## copper(II) titanate (Cc, no. 9)
r2SCAN+U results
formation energy: -2.23 eV per atom

## BiPtO (P4/nmm, no. 129)
r2SCAN results
magnetic moment: 0.00 μB per atom